Simulation summary

formula & space group & functional & wavenumber of the lowest-lying q = 0 optical phonon computed with an ML potential (negative for an unstable mode) [1/cm] & maximum phonon frequency at Γ from a machine-learned interatomic potential (no NAC) [1/cm] & lowest phonon frequency at cell-doubling wavevectors from a machine-learning potential (negative if imaginary) [1/cm] & imaginary soft-mode frequency from an ML potential (most negative value, 0 if none) [1/cm] & upper limit of the phonon spectrum predicted by an ML potential [1/cm] & average phonon frequency from a machine-learning interatomic potential [1/cm] \\
\hline
YCu3O3 & P2/c & PET-MAD, harmonic, on a structure that the potential relaxed and DFT didn't & 11 & 728 & 5 & 0 & 728 & 288 \\